Calculated properties

With GGA-PBEsol, we obtain for Na2Zn2CSe (P4mm) (remark: without LO-TO splitting) a highest optical phonon frequency at Γ of 488 1/cm.